Simulation summary

LaAs [P63/mmc] (at 1 GPa) was studied in DFT (PBEsol), where its enthalpy difference with respect to the B1 phase equals 119.3 meV/atom.
vanadium(III) nitride [#194] (external pressure of 9 GPa) was studied in MACE-MPA-0 (machine-learned potential), where its enthalpy difference with respect to the B1 phase equals 92.01 meV/atom.
Within PW91, zinc-blende tantalum(IV) carbide (external pressure of 3 GPa) (remark: doubtful: it includes the strain energy of another functional's geometry) is found to have an enthalpy difference with respect to the B1 phase of 556.3 meV/atom.